First-principles data

With HSEsol, we obtain for potassium hexachloroplumbate [P2_1/c, #14] a formation energy of -1.40 eV/atom.

Calculations on Ti4La2O11 [Cmmm, #65] with r²SCAN+U yield a computed least direct gap of 2.57 eV.